Sc4HfN5 [Immm], (010) surface, 6.7 Å film by r2SCAN+SOC -> DOS within ~0.2 eV of EF 0.170 states/eV per atom
NbAu2 [P6/mmm, No. 191], Au-site Mn, 1-in-18 replacement by r2SCAN meta-GGA -> DOS within ~0.4 eV of EF 0.431 states/eV per atom, near-EF spin polarization -24.62 %, maximum site-projected spin moment 3.950 μ_B